DFT results

DFT-r2SCAN run on ordered Sn0.5Ge0.5 [R-3m], (11-20) slab, 4.3 Å film, hydrogen-capped finished: valence band maximum below the vacuum level = 5.09 eV
DFT-PBE run on In2WO6 [P4_2/mnm], (001) slab, 14.5 Å film finished: valence band maximum below the vacuum level = 4.79 eV
DFT-PBE run on SnPb3S2Se2, two-dimensional structure (remark: doubtful) finished: valence band maximum below the vacuum level = 4.42 eV
HSE06@PBE run on ZrHf3O8 [Cmmm], (100) surface, 10.3 Å film finished: valence band maximum below the vacuum level = 8.16 eV
PBE+D3(BJ) run on W2Mo2S5Se3 [Cm], sheet, 2 layers (remark: doubtful) finished: valence band maximum below the vacuum level = 4.92 eV
DFT-PBE run on Na2Bi2S3Te [Cm], (010) surface, 6.3 Å film finished: valence band maximum below the vacuum level = 4.61 eV
DFT-PBEsol run on ordered K0.4Na0.6Cl [I4/mmm], (100) slab, 4.2 Å film finished: valence band maximum below the vacuum level = 6.29 eV
PBEsol+D3 run on beta-NaFeO2-type ZnGeN2, (100) slab, 8.2 Å film finished: valence band maximum below the vacuum level = 5.65 eV
HSE06@PBE run on SnF4 [I4/mmm], two-dimensional structure, 4 layers finished: valence band maximum below the vacuum level = 12.60 eV
DFT-PBE run on Ag2Cu3Cl4Br [R3m], (11-20) slab, 7.9 Å film finished: valence band maximum below the vacuum level = 5.39 eV
DFT-PBEsol run on Mg2SSe [R-3m], (11-20) surface, 3.8 Å film finished: valence band maximum below the vacuum level = 5.31 eV
revPBE run on wurtzite HgTe, (10-10) slab, 8.0 Å film finished: valence band maximum below the vacuum level = 4.76 eV; vs experiment: HgTe (F-43m): ionisation energy 5.5 eV (photoelectric threshold)
DFT-PBEsol run on ordered Hg0.5Zn0.5S0.5Se0.5 [P3m1], (11-20) slab, 8.0 Å film finished: valence band maximum below the vacuum level = 5.68 eV
DFT-PBEsol run on 1T-HfSe2 [P-3m1], sheet, 2 layers finished: valence band maximum below the vacuum level = 5.53 eV
PW91 run on Ga2S3 [R-3c], (11-20) slab, 9.3 Å film finished: valence band maximum below the vacuum level = 6.38 eV
DFT-PBE run on InGaAsSb [R3m], (11-20) surface, 8.8 Å film finished: valence band maximum below the vacuum level = 4.72 eV